First-principles data

Task: estimate the r2SCAN with HSE06's shift result for amorphous Sb51Te49 (remark: a learned potential made the glass).
Answer: real part of the refractive index at 1550 nm 5.429

Q: What does r2SCAN meta-GGA give for amorphous S-Sb-Ge-Te (28 at.% Sb, 20 at.% Ge and 5 at.% Te, balance S) (remark: a learned potential made the glass)?
A: The ε_s is 17.3.

Task: estimate the r2SCAN+rVV10 result for amorphous Al₂₁.₆Si₁₂Y₆.₄O₄₈N₁₂ (remark: a learned potential made the glass).
Answer: mass per unit volume 3.348 g cm⁻³, Young's modulus of elasticity 140 GPa, average cation CN 4.59, average bond length d_avg 1.893 Å and formation energy -2.83 eV atom⁻¹

Q: What does r2SCAN with HSE06's shift give for amorphous silicon yttrium aluminum oxide (Si₀.₅₆Y₀.₃Al₀.₁₄O₁.₇₈) (remark: a learned potential made the glass)?
A: The calculated Tauc bandgap E_g is 6.40 eV and the real part of the refractive index at 633 nm is 1.678.

Task: estimate the r2SCAN+rVV10 result for amorphous S-Te-Ge-As (34 at.% Te, 20 at.% Ge and 7 at.% As, balance S) (remark: a learned potential made the glass).
Answer: mass per unit volume 4.089 g cm⁻³, Young's modulus of elasticity 18.0 GPa, average atomic coordination 2.50, average bond length d_avg 2.418 Å and formation energy -0.109 eV atom⁻¹

Task: estimate the r2SCAN with HSE06's shift result for amorphous Si₂₃.₉B₁₃Al₅O₂₅N₃₃.₁ (remark: a learned potential made the glass).
Answer: calculated Tauc bandgap E_g 5.00 eV and real part of the refractive index at 633 nm 1.784

Task: estimate the r2SCAN+rVV10 result for amorphous C-B (15 at.% B, balance C, 3.440 g/cm3) (remark: a learned potential made the glass).
Answer: Young's modulus of elasticity 881 GPa, average atomic coordination 4.03, average bond length d_avg 1.535 Å, formation energy 0.600 eV atom⁻¹ and pressure (−Tr(σ)/3) 39 GPa

Q: What does r2SCAN with HSE06's shift give for amorphous lanthanum barium hafnium oxide (La₀.₇Ba₀.₂Hf₀.₁O₁.₄₅) (remark: a learned potential made the glass)?
A: The calculated Tauc bandgap E_g is 4.70 eV and the real part of the refractive index at 633 nm is 2.039.

Task: estimate the HSE06 hybrid DFT result for amorphous magnesium aluminum tantalum oxide (Mg₀.₄₈Al₀.₃₅Ta₀.₁₇O₁.₄₃) (remark: a learned potential made the glass).
Answer: calculated bandgap with tail states 5.07 eV

Q: What does r2SCAN+rVV10 give for amorphous Ti-Bi-O (cation ratio Ti:Bi = 88:12) (remark: a learned potential made the glass)?
A: The mass per unit volume is 4.675 g cm⁻³, the Young's modulus of elasticity is 105 GPa, the average cation CN is 5.77, the average bond length d_avg is 2.005 Å and the formation energy is -3.10 eV atom⁻¹.

Task: estimate the r2SCAN meta-GGA result for amorphous Ta50Ti42Nb8 oxide (remark: a learned potential made the glass).
Answer: ε_s 22.2

Task: estimate the r2SCAN+D3 result for amorphous Ge15S85 (remark: a learned potential made the glass).
Answer: formation energy -0.0877 eV atom⁻¹

Task: estimate the a learned potential result for amorphous aluminum silicon yttrium oxide (Al₀.₅₄Si₀.₃₆Y₀.₁O₁.₆₈).
Answer: density (d) 2.890 g cm⁻³, number of atoms per unit volume 77.16 atoms/nm³ and average cation coordination 4.441

Task: estimate the r2SCAN+rVV10 result for amorphous (Ti₀.₅Zr₀.₄₅Hf₀.₀₅)O₂ (remark: a learned potential made the glass).
Answer: mass per unit volume 4.976 g cm⁻³, Young's modulus of elasticity 139 GPa, average cation CN 6.15, average bond length d_avg 2.047 Å and formation energy -3.49 eV atom⁻¹

Q: What does r2SCAN with HSE06's shift give for amorphous B₀.₈₅₇C₀.₁₄₃:H (9 at.% H, 2.095 g/cm3) (remark: a learned potential made the glass; this method failed a lab check: refractive index)?
A: The real part of the refractive index at 633 nm is 3.288.

Task: estimate the r2SCAN with HSE06's shift result for amorphous Si95B5 oxynitride with 60% N (remark: a learned potential made the glass).
Answer: calculated Tauc bandgap E_g 5.32 eV and real part of the refractive index at 633 nm 1.834

Task: estimate the r2SCAN with HSE06's shift result for amorphous Se-Ge (8 at.% Ge, balance Se) (remark: a learned potential made the glass).
Answer: real part of the refractive index at 1550 nm 2.578

Task: estimate the r2SCAN+rVV10 result for amorphous Sb-S-Si (31 at.% S and 13 at.% Si, balance Sb) (remark: a learned potential made the glass).
Answer: mass per unit volume 4.510 g cm⁻³, Young's modulus of elasticity 25.0 GPa, average atomic coordination 2.87, average bond length d_avg 2.603 Å and formation energy -0.183 eV atom⁻¹

Q: What does r2SCAN with HSE06's shift give for amorphous Hf-La-Lu-O (cation ratio Hf:La:Lu = 78:12:10) (remark: a learned potential made the glass)?
A: The calculated Tauc bandgap E_g is 5.53 eV and the real part of the refractive index at 633 nm is 2.051.

Task: estimate the r2SCAN meta-GGA result for amorphous zinc germanium tungsten oxide (Zn₀.₅₆Ge₀.₃W₀.₁₄O₁.₅₈) (remark: a learned potential made the glass).
Answer: ε_s 10.7

Q: What does r2SCAN with HSE06's shift give for amorphous zinc germanium tungsten oxide (Zn₀.₅₁Ge₀.₂₉W₀.₂O₁.₆₉) (remark: a learned potential made the glass)?
A: The calculated Tauc bandgap E_g is 4.19 eV and the real part of the refractive index at 633 nm is 1.903.

Task: estimate the r2SCAN with HSE06's shift result for amorphous Sb19Te47S34 (remark: a learned potential made the glass).
Answer: real part of the refractive index at 1550 nm 4.017

Q: What does r2SCAN with HSE06's shift give for amorphous Ge33S38Te29 (remark: a learned potential made the glass)?
A: The real part of the refractive index at 1550 nm is 2.993.

Q: What does r2SCAN meta-GGA give for amorphous magnesium silicon aluminum oxide (Mg₀.₃₆Si₀.₃₅Al₀.₂₉O₁.₄₉₅) (remark: a learned potential made the glass)?
A: The formation energy is -2.982 eV atom⁻¹.